Calculated properties

* CsHgBrI2 (P21/m), (001) slab, 8.2 Å thick layer: HISS (remark: doubtful: it includes the strain energy of another functional's geometry) specific surface energy 0.05 J/m²
* Ni2AuSn4 (R-3m), Zn substituting for Au, 1 in 4: r²SCAN electronic density of states near the Fermi level (within about 0.4 eV) 0.364 states/eV per atom
* SrMgGaGe2 (I-4m2): r²SCAN electronic density of states near the Fermi level (within about 0.2 eV) 0.303 states/eV per atom
* BaSrPdAl (R3m), (11-20) slab, 8.8 Å thick layer: v2-sregTM vacuum work function 2.79 eV
* tetragonal SrTiO3 (I4/mcm), Ag substituting for Ti, 1 in 8: optB86b-vdW (remark: doubtful) net spin magnetisation per cell 0.095 μ_B, largest local magnetic moment (spin contribution) 0.031 μ_B
* CdTiO3 (Pmc21), Zn incorporated on the Cd sublattice (Zn_Cd) (site 1 of 2), sublattice concentration 1/8: r²SCAN lattice parameter a 7.602 Å, unit-cell parameter b 5.303 Å, lattice constant c 5.402 Å, mean dopant–neighbour distance over the 8 closest atoms 2.414 Å, per-atom volume change ΔV/V_0 -1.194 %
* In4PAsSb2 (I-42m), neutral Sb vacancy (V_Sb), calculated in a cell of 32 atoms: r2SCAN+D3(BJ)-ATM (remark: doubtful: the moment doesn't fit the electron count, so bands are partly filled on this k-mesh) computed energy gap between occupied and unoccupied states 0.000 eV
* Mo4TeS7 (R3m): HSE computed energy gap 1.47 eV
* Au2Cu13 (P-1), Hg incorporated on the Au sublattice (Hg_Au), sublattice concentration 1/4: r2SCAN+SOC electronic density of states near the Fermi level (within about 0.4 eV) 0.286 states/eV per atom
* VWRh6 (P-6m2), neutral C interstitial, 24-atom cell, from the pure elements: rev-vdW-DF2 (remark: doubtful: it includes the strain energy of another functional's geometry) formation energy E_f 2.05 eV
* AgZnInSe3 (Cm), (010) slab, 8.3 Å thick layer: sX-LDA electron affinity χ 4.40 eV
* KAuTe2 (P4/mbm), Sb incorporated on the Te sublattice (Sb_Te), sublattice concentration 1/16: DD-RSH-CAM computed widest gap in the density of states around E_F 0.674 eV, computed energy gap between occupied and unoccupied states 0.674 eV, net spin magnetisation per cell 1 μ_B, largest local magnetic moment (spin contribution) 0.500 μ_B
* HfZr3Au2 (P4mm), (110) surface, 4.6 Å film: r²SCAN vacuum work function 4.01 eV
* Ni2CuAl2 (R3m): r²SCAN E_f -0.24 eV atom⁻¹
* Sr2Ti2Sb2OF2 (I4/mmm), Sn substituting for Sb, 1 in 8: rev-vdW-DF2 (remark: doubtful: it includes the strain energy of another functional's geometry) ΔE_sub 0.85 eV
* Cs5AgBr4 (I4/mmm), (110) slab, 3.6 Å thick layer: HSE VBM depth below vacuum 3.71 eV
* TiAg2 (P6/mmm), In incorporated on the Ag sublattice (In_Ag), sublattice concentration 1/18: DFT-LDA electronic density of states near the Fermi level (within about 0.4 eV) 0.733 states/eV per atom
* Ta2W3Mo2 (R-3m): EAM (force field) (remark: without LO-TO splitting) top zone-centre optical mode 231 cm^-1
* MgNbCo2 (Fm-3m): PBEsol+DMFT largest lasting magnetic moment of any d shell in the paramagnetic regime 0.434 μ_B, largest instantaneous d-electron local moment 1.759 μ_B, ratio of the quasiparticle effective mass to the band mass 1.782
* TaRuPt2 (P4/mmm), Mo incorporated on the Ta sublattice (Mo_Ta), sublattice concentration 1/8: HSE electronic density of states near the Fermi level (within about 0.4 eV) 0.453 states/eV per atom
* Cs4SeSO6 (P3m1): SevenNet-l3i5 (machine-learned potential) polycrystalline shear wave velocity 1.061 km/s, θ_D from the mean sound velocity 121.8 K
* BaSrAg2Te2F2 (P4mm), Ca incorporated on the Sr sublattice (Ca_Sr), sublattice concentration 1/4: GGA-PBEsol ΔE_sub 0.39 eV
* half-Heusler LiGaSi: GGA-PBEsol (remark: doubtful: the gap is so narrow that the bands may be crossed or inverted) computed lowest direct band-gap energy E_dir 1.295 eV
* ScTeS (Cmcm), neutral Sc vacancy (V_Sc), calculated in a cell of 36 atoms: HSE electronic density of states near the Fermi level (within about 0.4 eV) 0.154 states/eV per atom